{"formula": "SnAg2BeSe4", "sg": "I-42m", "xc": "GGA-PBEsol", "N(E) within ~0.4 eV of E_F [states/eV per atom]": 0.190, "VRH shear modulus G [GPa]": 18.23, "modulus of elasticity (Hill average) [GPa]": 49.61, "C11 [GPa]": 69.55, "C12 [GPa]": 51.33, "C13 [GPa]": 52.16}
{"formula": "Ba3As2P", "sg": "P-62m", "case": "neutral missing barium atom (site 1 of 2), 36-atom simulation cell", "xc": "HSE", "remark": "doubtful", "calculated largest eigenvalue gap in the neighborhood of the Fermi level [eV]": 0.366}
{"formula": "Ru2LaB2", "sg": "Fddd", "xc": "HSE", "calculated bandgap [eV]": 0.0}
{"formula": "Co8V", "sg": "I4/mmm", "case": "(110) facet, 10.4 Å thick layer", "xc": "GGA-PBEsol", "remark": "doubtful", "magnetic moment [μB/atom]": 1.2}
{"formula": "MoW2Ta", "sg": "Immm", "case": "(010) facet, 6.7 Å thick layer", "xc": "r²SCAN+SOC", "specific surface energy [J m⁻²]": 3.4}
{"formula": "ZrAl2PbO6", "sg": "P-3m1", "case": "(10-10) facet, 11.9 Å thick layer", "xc": "vdW-DF3-opt2", "conduction band minimum below the vacuum level [eV]": 3.2}
{"formula": "Ga5RhIrBa", "sg": "C2/m", "xc": "r²SCAN", "Ir–neighbour distance averaged over the 7 closest atoms [Å]": 2.522, "Rh–neighbour distance averaged over the 7 closest atoms [Å]": 2.517}
{"formula": "GaB2P3", "sg": "P3m1", "case": "neutral missing phosphorus atom (site 5 of 6), 48-atom host supercell, chemical potentials taken from the elemental phases", "xc": "GGA-PBEsol", "E_form [eV]": 2.9}
{"formula": "InPd12Y3", "sg": "P4/mmm", "case": "neutral antisite palladium on the yttrium sublattice (site 1 of 2), 32-atom simulation cell", "xc": "BEEF-vdW", "N(E) within ~0.4 eV of E_F [states/eV per atom]": 0.693}
{"formula": "ZnNi2RhSc4", "sg": "R-3m", "case": "substitutional gallium on the zinc site, on 1 of 4 sublattice sites", "xc": "BEEF-vdW", "N(E) within ~0.4 eV of E_F [states/eV per atom]": 0.719}
{"formula": "PdIrGe", "sg": "P4/nmm", "xc": "MACE-MPA-0 (machine-learned potential)", "C11 [GPa]": 186.1, "C12 [GPa]": 127.5, "C13 [GPa]": 121.2, "C33 [GPa]": 220.1, "C44 [GPa]": -18.41}
{"formula": "RhPt2Cu8", "sg": "C2/m", "xc": "r²SCAN", "N(E) within ~0.4 eV of E_F [states/eV per atom]": 0.505}
{"formula": "pyrite-type SiN2", "case": "substitutional platinum on the silicon site, on 1 of 8 sublattice sites", "xc": "r²SCAN", "a-axis length [Å]": 4.501, "average distance from the dopant site to its 6 nearest neighbors [Å]": 2.021, "relative variation of the volume per atom [%]": 4.103}
{"formula": "Hf3S2Te4", "sg": "P3m1", "case": "substitutional arsenic on the tellurium site (site 1 of 4), on 1 of 16 sublattice sites", "xc": "rVV10", "substitution energy [eV]": 0.6}
{"formula": "CoFe6Ge", "sg": "P4/mmm", "case": "neutral missing iron atom (site 1 of 3), 32-atom simulation cell", "xc": "GGA-PBEsol", "average outward breathing displacement of the defect's nearest neighbours [Å]": -0.065, "max. displacement of host atoms [Å]": 0.066}
{"formula": "Cu6PdNiRu2Co4", "sg": "Amm2", "xc": "r²SCAN", "cell volume per atom [Å^3/atom]": 12}
{"formula": "Cu2HfS2Se", "sg": "C2/m", "case": "(001) surface, 6.6 Å film", "xc": "r²SCAN+rVV10", "conduction band minimum below the vacuum level [eV]": 3.7}
{"formula": "Zr4NiSi4", "sg": "C2/m", "case": "neutral Zr vacancy (next to 3 Ni, 6 Si and 5 Zr), 27-atom cell, from the pure elements", "xc": "r²SCAN", "E_form [eV]": 4.0}
{"formula": "Zn2HgS3", "sg": "Imm2", "case": "(100) facet, 5.8 Å thick layer", "xc": "HSE", "conduction band minimum below the vacuum level [eV]": 3.7}
{"formula": "SnLiBr3", "case": "neutral missing lithium atom in a sheet, 20-atom host supercell, chemical potentials taken from the elemental phases", "xc": "HSE", "remark": "doubtful: it includes the strain energy of another functional's geometry", "E_form [eV]": 3.5}
{"formula": "ordered MgSe0.5Te0.5", "sg": "I-42d", "case": "(110) facet, 4.4 Å thick layer", "xc": "HSE", "calculated smallest direct gap [eV]": 3.898}
{"formula": "CoNi2Sn4", "sg": "R-3m", "xc": "r²SCAN", "N(E) within ~0.4 eV of E_F [states/eV per atom]": 0.539}
{"formula": "ordered Cd0.75Hg0.25S0.5Se0.5", "sg": "R3m", "case": "(11-20) facet, 6.3 Å thick layer", "xc": "r²SCAN", "calculated smallest direct gap [eV]": 1.705}
{"formula": "Ni2RhRu", "sg": "I-4m2", "case": "(100) facet, 3.6 Å thick layer", "xc": "GGA-PBEsol", "specific surface energy [J m⁻²]": 2.9}